Simulation summary

Q: What does r2SCAN+rVV10 give for TiCl₄-adsorbed hydroxylated wurtzite ZnO(0001) slab with 5.6 bridging OH/nm² (coverage 0.92 per nm², intact) (remark: the slab has an unscreened polarization field; a bond of the surface opens)?
A: The Q_Bader(adsorbate), net is -0.46 e and the vacuum-level change caused by the adsorbate is 1.97 eV.

Q: What does r2SCAN+rVV10 give for AsH₃ adsorbed on the α-quartz SiO₂ (0001) surface (9.7 geminal silanols nm⁻²) (coverage 0.70 per nm², intact)?
A: The Q_Bader(adsorbate), net is 0.03 e and the vacuum-level change caused by the adsorbate is -0.08 eV.

Task: estimate the rev-vdW-DF2 result for MoH2(cyclo[CCHCHCHCH])Cp adsorbed on Si-terminated Mo3Si(110).
Answer: adsorbate net charge from Bader charge analysis -0.85 e, change in work function due to adsorption of one adsorbate per 2.03 nm² -0.49 eV and highest harmonic wavenumber of the adsorbate 3159 cm⁻¹

Q: What does rev-vdW-DF2 give for CH3CHCHCH2 adsorbed on Ru(10-11)?
A: The adsorbate net charge from Bader charge analysis is -0.42 e, the change in work function due to adsorption of one adsorbate per 0.93 nm² is -0.87 eV and the highest harmonic wavenumber of the adsorbate is 3041 cm⁻¹.

Q: What does rev-vdW-DF2 give for CH3C(CH2)NCCH3 adsorbed on Si-terminated CoSi2(111)?
A: The adsorbate net charge from Bader charge analysis is -0.61 e, the change in work function due to adsorption of one adsorbate per 1.12 nm² is -0.95 eV and the highest harmonic wavenumber of the adsorbate is 3147 cm⁻¹.

Q: What does r2SCAN+rVV10 give for Si₂Cl₆ on the AlN(0001) surface with 3/4 ML NH₂ and 1/4 ML NH₃ on the top Al atoms (coverage 1.00 per nm², intact) (remark: the slab has an unscreened polarization field; at best metastable, as a reacted form is lower in r2SCAN+rVV10)?
A: The Q_Bader(adsorbate), net is -0.01 e and the vacuum-level change caused by the adsorbate is -0.03 eV.

Q: What does rev-vdW-DF2 give for CO adsorbed on Mo(321) precovered with 10.8 N per nm² (1.11 nm² cell) (remark: the surface itself rearranges; the layer rearranges into a lower form than its reference; the search may have missed a lower arrangement of the layer)?
A: The adsorbate net charge from Bader charge analysis is -0.40 e, the Δφ on adsorption is 0.23 eV and the highest harmonic wavenumber of the adsorbate is 1886 cm⁻¹.

Task: estimate the rev-vdW-DF2 result for NH₂ coadsorbed with acac on Rh(111) (acac preadsorbed at 1.3 nm⁻²) (1.57 nm² cell, acac: acetylacetonate).
Answer: adsorbate net charge from Bader charge analysis -0.22 e, Δφ on adsorption -0.19 eV and highest harmonic wavenumber of the adsorbate 3412 cm⁻¹

Task: estimate the r2SCAN+rVV10 result for NMe3 adsorbed on bare Si(100), with buckled dimers (p(2×2)) (coverage 0.85 per nm², intact).
Answer: Q_Bader(adsorbate), net -0.04 e and vacuum-level change caused by the adsorbate -1.18 eV

Task: estimate the rev-vdW-DF2 result for AlI2 adsorbed on Al-terminated RuAl(100) precovered with 20.5 O per nm² (1.07 nm² cell) (remark: the surface itself rearranges; the layer rearranges into a lower form than its reference; may include a further rebuilding of the surface).
Answer: adsorbate net charge from Bader charge analysis 1.07 e, Δφ on adsorption 0.05 eV and highest harmonic wavenumber of the adsorbate 468 cm⁻¹

Task: estimate the r2SCAN+rVV10 result for P(OEt)3 adsorbed on hydroxylated α-Al2O3(0001), with 15.3 bridging OH per nm² (coverage 0.73 per nm², intact).
Answer: Q_Bader(adsorbate), net 0.00 e and vacuum-level change caused by the adsorbate -0.06 eV

Task: estimate the rev-vdW-DF2 result for AlH(N(CH₃)₃) on the (0001) surface of cobalt.
Answer: adsorbate net charge from Bader charge analysis 1.22 e, change in work function due to adsorption of one adsorbate per 0.85 nm² -2.66 eV and highest harmonic wavenumber of the adsorbate 3039 cm⁻¹

Q: What does r2SCAN+rVV10 give for Co(CO)3(NO) adsorbed on Si0.5Ge0.5(100)-(2×1), with one H on each dimer atom (coverage 0.82 per nm², intact) (remark: one random arrangement of the alloy)?
A: The Q_Bader(adsorbate), net is -0.04 e and the vacuum-level change caused by the adsorbate is -0.12 eV.

Q: What does r2SCAN+rVV10 give for atomic Cl adsorbed on bare C54-TiSi2(001) (coverage 0.64 per nm²) (remark: the clean slab may have lower forms; the thin slab distorts; the surface is metastable, as it has a lower form; a bond of the surface opens)?
A: The Q_Bader(adsorbate), net is -0.70 e, the ΔΦ is 0.37 eV and the absolute Hirshfeld spin moment of the adsorbate is 0.00 μB.

Task: estimate the r2SCAN+rVV10 result for tricarbonyl(1,3-cyclohexadiene)ruthenium adsorbed on β-Si3N4(0001) with 6.0 NH2 and 6.0 NH per nm² (coverage 0.67 per nm², intact).
Answer: Q_Bader(adsorbate), net -0.03 e and vacuum-level change caused by the adsorbate 0.53 eV

Task: estimate the rev-vdW-DF2 result for Cu(acac)2 adsorbed on Al-terminated θ-CuAl2(001) precovered with 2.7 CH3CH(CH2)CH3 per nm² (1.83 nm² cell, acac: acetylacetonate) (remark: the surface itself rearranges; it may split as it lands; the search may have missed a lower arrangement of the layer).
Answer: adsorbate net charge from Bader charge analysis -3.50 e, Δφ on adsorption -0.45 eV and highest harmonic wavenumber of the adsorbate 3083 cm⁻¹

Task: estimate the r2SCAN+rVV10 result for BF3 adsorbed on bare Cu(111) (coverage 1.14 per nm², intact).
Answer: Q_Bader(adsorbate), net -0.07 e and ΔΦ -0.09 eV

Task: estimate the rev-vdW-DF2 result for Al(N(CH3)2) adsorbed on W(110).
Answer: adsorbate net charge from Bader charge analysis 0.28 e, change in work function due to adsorption of one adsorbate per 1.14 nm² -0.80 eV and highest harmonic wavenumber of the adsorbate 2986 cm⁻¹

Task: estimate the r2SCAN+rVV10 result for WF₆ adsorbed on freestanding graphene (coverage 0.77 per nm², intact).
Answer: Q_Bader(adsorbate), net -0.17 e and ΔΦ 0.94 eV

Q: What does r2SCAN+rVV10 give for TaF5 adsorbed on bare NiAl(110) (coverage 1.08 per nm², intact)?
A: The Q_Bader(adsorbate), net is -0.91 e and the ΔΦ is 0.61 eV.

Task: estimate the rev-vdW-DF2 result for Al(iPr-amd) adsorbed on Al/Co-terminated CoAl(110) (iPr-amd: N,N'-diisopropylacetamidinate).
Answer: adsorbate net charge from Bader charge analysis 0.90 e, change in work function due to adsorption of one adsorbate per 1.6 nm² -1.13 eV and highest harmonic wavenumber of the adsorbate 3066 cm⁻¹

Q: What does rev-vdW-DF2 give for the cyclic surface species cyclo[C(CHCH₃)CCHCHCH] on the mixed nickel/silicon-terminated NiSi(111) face?
A: The adsorbate net charge from Bader charge analysis is -1.85 e, the change in work function due to adsorption of one adsorbate per 1.16 nm² is -0.56 eV and the highest harmonic wavenumber of the adsorbate is 3123 cm⁻¹.

Task: estimate the r2SCAN+rVV10 result for H2 adsorbed on Ge(100)-(2×1), with one Cl on each dimer atom (coverage 0.78 per nm², intact).
Answer: Q_Bader(adsorbate), net 0.00 e and vacuum-level change caused by the adsorbate 0.00 eV

Q: What does r2SCAN+rVV10 give for adsorbed Cl atom on the bare (110) surface of InP (coverage 0.68 per nm²)?
A: The Q_Bader(adsorbate), net is -0.64 e, the vacuum-level change caused by the adsorbate is 0.36 eV and the absolute Hirshfeld spin moment of the adsorbate is 0.00 μB.